First-principles data

When Al-site Mn at the [1$\bar{1}$0] symmetric tilt Σ3 (112) grain boundary in CsCl-type RhAl (one segregated atom for every 0.87 nm² of boundary) is calculated with DFT (r2SCAN) (remark: not checked against measurements), the E$_{seg}$ at the most stable segregation site, relative to a substitutional site in bulk RhAl (negative if bound) is -0.04 eV.